First-principles data

Compound & Symmetry & Functional & Width of hyperbolic range [eV] & Mean interband ε2 from 800 to 2500 nm \\
\hline
Mg8Pt2Au & C2/m & r²SCAN & 0.00 & 38 \\
Ga$_{3}$Pt$_{2}$Sr$_{4}$ & #12 & r²SCAN & 0.00 & 36 \\
InAgMg & #189 & r²SCAN & 0.00 & 48 \\
Al$_{12}$Cu$_{7}$Y$_{2}$ & #147 & r²SCAN & 0.00 & 51 \\
Ga$_{3}$AuSc$_{4}$ & #123 & r²SCAN & 0.00 & 39 \\
Sr2MgPd3Zn4 & P-4m2 & r²SCAN & 0.00 & 39 \\
CuPtLa$_{2}$ & #26 & r²SCAN & 0.00 & 41 \\
InSrBa & #107 & r²SCAN & 0.00 & 28 \\
Y3ScGa12 & P4/mmm & r²SCAN & 0.00 & 32 \\
Au$_{3}$AgY$_{2}$ & #99 & r²SCAN & 0.00 & 13 \\
SnAg$_{2}$YSe$_{4}$ & #10 & r²SCAN & 0.07 & 2.1 \\
Al$_{3}$Mg$_{9}$La & #12 & r²SCAN & 0.00 & 66 \\
Ni$_{5}$BaSb$_{2}$ & #71 & r²SCAN & 0.00 & 38 \\
Au$_{3}$MgBa$_{4}$ & #25 & r²SCAN & 0.00 & 31 \\
Al$_{5}$Co$_{4}$Si & #12 & r²SCAN & 0.00 & 32 \\
Al$_{2}$ScY$_{2}$ & #127 & r²SCAN & 0.00 & 43 \\